First-principles data

r²SCAN run on indium niobate (space group #30), (001) biaxial strain, ε = -2.4% finished: calculated bandgap = 3.94 eV
HSE06 run on Cs2ZnPo2 (space group P-1) finished: calculated bandgap = 1.89 eV
PBEsol run on Fr3HBrCl (space group #12) finished: calculated bandgap = 2.53 eV
TPSS run on Al3NP2 (space group P3m1), -3% biaxial strain in the (0001) plane (remark: doubtful: the gap is so narrow that the bands may be crossed or inverted) finished: calculated bandgap = 0.05 eV
DD-RSH-CAM run on AlIn3P3As (space group #38), (010) biaxial strain, ε = +1.2% finished: calculated bandgap = 1.50 eV
r2SCAN+D3(BJ) run on VCsOBrCl3 (space group #1), (100) biaxial strain, ε = +1% finished: calculated bandgap = 1.20 eV
rev-vdW-DF2 run on CrSi2 (space group Fddd), +1% biaxial strain in the (001) plane (remark: doubtful: the gap is so narrow that the bands may be crossed or inverted) finished: calculated bandgap = 0.04 eV; vs experimental value: unstrained CrSi2 (P6222): band gap = 0.3 eV (approximate value)
PBEsol0 run on AlPSiS (space group #156) finished: calculated bandgap = 2.27 eV
HSE06 run on PbIn2Cl2Br2 (space group #12) finished: calculated bandgap = 2.46 eV
HSE06 run on AuK3RbICl2 (space group #6) finished: calculated bandgap = 3.62 eV
r²SCAN run on NbScSrBaO6 (space group #8), (001) biaxial strain, ε = -0.5% finished: calculated bandgap = 3.39 eV
DD-r2SCANH run on cubic potassium tantalum oxide, (110) biaxial strain, ε = +0.75% finished: calculated bandgap = 3.93 eV; vs experimental value: unstrained KTaO3 (perovskite, Pm-3m): band gap = 3.5 eV (approximate)